Calculated properties

Task: estimate the r²SCAN result for B-doped 4H-SiC (P6₃mc, 0.781% of Si sites substituted, 3.8×10²⁰ cm⁻³) (neutral dopant in a periodic supercell, hexagonal site with 4 C neighbors, undoped r2SCAN lattice parameters, 3m site symmetry, without SOC) (remark: the same calculation in HSE06 missed its lab check; another form is close in energy, and other methods may prefer it).
Answer: calculated doped-minus-undoped band gap difference using the host-like band edges -0.054 eV

Q: What does TASK on r2SCAN geometries give for crystalline InGaZnO₄ (R3m) containing 7.7×10²⁰ cm⁻³ of substitutional Si on 6.25% of the Zn positions (layered Ga/Zn ordering, periodically repeated neutral impurities of C_s symmetry, r2SCAN lattice of the pure host crystal, spin-orbit coupling not included) (remark: the same calculation in HSE06 missed its lab check)?
A: The calculated doped-minus-undoped band gap difference using the host-like band edges is -0.058 eV.